First-principles data

Task: estimate the r2SCAN meta-GGA result for a neutral missing Tl atom in KTlCl2 (R-3m) (28-site supercell).
Answer: mean radial displacement of the defect's first coordination shell (positive outward) 0.184 Å and largest displacement of a host atom 0.233 Å

Q: What does r2SCAN meta-GGA give for a neutral missing N atom (next to 3 Sc and 3 Y) in YScN2 (P-3m1) (48-site supercell)?
A: The mean radial displacement of the defect's first coordination shell (positive outward) is 0.077 Å and the largest displacement of a host atom is 0.098 Å.